Crystal; Space group; Case; Method; Result; experimental value
orthorhombic aluminum trifluoride; Pmmn; -; r2SCAN; "Debye mean of the sound speeds 4.59 km/s; highest sound speed in any direction 8.48 km/s; lowest sound speed in any direction 3.42 km/s; acoustic impedance of a polycrystal 16.6 MRayl; least lattice thermal conductivity at 300 K by Cahill's model 1.22 W/(m K)"; -
BaY2Sn2Se; Pmmn; -; r2SCAN+rVV10; net magnetic moment 0.00 μB per atom; -
monoclinic LiLa2YTa2O8F4; C2/c; -; r2SCAN; "density 6.57 g/cm³; energy above competing phases 13 meV/atom; cohesive energy 6.80 eV/atom"; -
rhombohedral Zr6TlAl6C9Sb2; R-3m; nonmagnetic calculation; r2SCAN+rVV10; "density 5.98 g/cm³; cohesive energy 6.28 eV/atom; states at Fermi level 0.183 per eV per atom"; -
triclinic Ba7Sr6Hg(O2)14; P-1; gap: HSE06, wavelength: 589, thickness: 500; r2SCAN; computed Kane energy of the transition across the least direct gap 0.00 eV; -
trigonal Co2Ni; P-3m1; -; r2SCAN; "largest atomic moment 1.92 μB; magnetisation 1.57 T; size of the spin polarisation at Fermi level 68 %; lead of parallel spins over the best other order 57 meV per magnetic atom"; -
tetragonal La6Cu5Sb8; I-4; (103) slab; r2SCAN; surface energy 0.88 J/m²; -
tetragonal LiIn4Al3As6Te2; P-4; -; r2SCAN+rVV10; formation energy -0.53 eV per atom; -
orthorhombic hafnium digermanide; Fddd; -; r2SCAN; computed band gap 0.00 eV; HfGe2 (Cmcm): band gap 0 eV (a metal, no gap)
orthorhombic NaSn2As3; Cmc21; -; r2SCANh; formation energy -0.19 eV per atom; -
orthorhombic LaZr2N3; Immm; -; PBEsol; "density 7.03 g/cm³; energy above competing phases 76 meV/atom; states at Fermi level 0.29 per eV per atom"; -
hexagonal In4W6N9; P-62m; -; r2SCAN+rVV10; formation energy -0.39 eV per atom; -